rev-vdW-DF2 run on the reaction cyclo[CCHCHCHCH]* → CHCHCHCHC* on Ru(10-15) (remark: not checked against measurements) finished: reaction energy with each species adsorbed separately = -0.15 eV
RPBE + defect scattering theory run on molybdenum (#229), substitutional sulfur dopant finished: residual resistivity per atomic percent in the dilute limit = 8.60 μΩ cm per at.%
transition-state theory with Eckart tunneling on PBE0-D3(BJ)//ωB97X-D3(BJ) run on gas-phase reaction HN(CH3)2 + cyclo[OSiH2OSiH2OSiH2OSiH2] → CH3N(CH3)SiH2OSiH2OSiH2OSiH2OH, second reactant: a molecular model of a siloxane ring of four Si; surface modeled: silica (remark: not checked against measurements) finished: log10 of the bimolecular rate constant in cm³/(molecule·s) at 100 °C (high-pressure limit) = -27.2, log10 of the bimolecular rate constant in cm³/(molecule·s) at 200 °C (high-pressure limit) = -24.6, log10 of the bimolecular rate constant in cm³/(molecule·s) at 300 °C (high-pressure limit) = -22.9, log10 of the bimolecular rate constant in cm³/(molecule·s) at 400 °C (high-pressure limit) = -21.7
DFT-HSE06 run on o-hafnium oxide (#29), diffusion of interstitial tin, path: the lowest for long-range travel along one line, charge 0 (remark: a rival form or path lies close; not checked against measurements) finished: volume of migration, defined as +∂E_m/∂p = -1.3 Å³, slope of migration energy vs. tensile biaxial strain in the (001) plane = 18 meV/%, strain sensitivity of the diffusion (migration) barrier, ∂E_m/∂ε, uniaxial stress along [100], tension positive = -7 meV/%